DFT results

## a free-standing (101) film of 12 cation layers cut from polar orthorhombic (Pca21) Hf0.5Zr0.5O2, polar axis c, Hf and Zr in alternate planes, bare
r²SCAN+rVV10 results
remark: not checked against measurements; it may have no barrier to the lower form; only metastable; the k-mesh can miss a band edge
bulk-referenced electron affinity (positive polarization face): 0.49 eV
electron affinity χ of the negatively poled surface, referenced to the bulk conduction band minimum: 3.84 eV